Calculated properties

With HSE06, we obtain for TiV3O9 (Cc) a computed least direct gap of 1.84 eV, a density of 2.83 g/cm³ and an energy above competing phases of 39 meV/atom.

With HSE06, we obtain for Li2B2Se5 (C2/c) a computed least direct gap of 2.71 eV and a computed band gap with spin-orbit coupling of 2.48 eV.